DFT results

Crystal	Case	Theory	Remark	Co-adsorption energy of both molecules before reaction (negative if bound) [eV]	Reaction energy (from the separated reactants to the separated products) [eV]	Reaction energy (from the separated reactants to the separated products, at the best site found) [eV]	Reaction energy (from the separated reactants to the adsorbed products, before desorption) [eV]
silanol-terminated alpha-quartz SiO2 (0001) surface, 9.7 OH nm⁻², all geminal	etch step (*O)2SiF2 + HF(g) + NH3(g) → (*O)SiF3 + *OH + NH3(g) (HF breaking the Si-O back bond, with NH3 as the proton's relay), 1.44 nm² cell	RPBE//r2SCAN+rVV10	not checked against measurements	-1.03	0.39	0.11	0.32